Formula & Case & Method & Remark & Result \\
\hline
amorphous SiO2 with 4.1 OH per nm² & reaction C6H15OSi* + H* → C6H16OSi at a full inhibitor layer of butyl(dimethylamino)dimethylsilane (bound by SiMe2(nBu)(NMe2) + H* → SiC6H15* + C2H7N; 2.1 per nm²), 1.45 nm² cell & optB88-vdW//r²SCAN+rVV10 & r2SCAN+rVV10 missed its lab check on layers' densities and losses; a higher saddle may lie on the way; an unconfirmed saddle; one patch of a glass that a learned potential made; the saddle covers only part of the step; the slab has a lower form & activation energy E$_{a}$ 1.91 eV \\
Si(111) covered by 1 ML Cl (one per top Si atom) & etch step Cl2(g) → Cl (held as an anion, near the surface but with no covalent bond to it) + Cl (on its neighbour Si and a further Si), with the surface's Si-Si parted (the first reaction of Cl2 near the Si-Si back bond of (*Si)3SiCl), periodic surface cell, 1.15 nm² in area & HSE06-D3(BJ)//r²SCAN+rVV10 & r2SCAN+rVV10 missed its lab check on barriers; another bond may react more easily & activation energy from the adsorbed state 1.77 eV; E$_{TS}$ relative to the separated reactants 1.61 eV; reverse reaction barrier 0.12 eV; effective activation energy E$_{a}$,eff (largest uphill climb from any state to a later one) 1.77 eV \\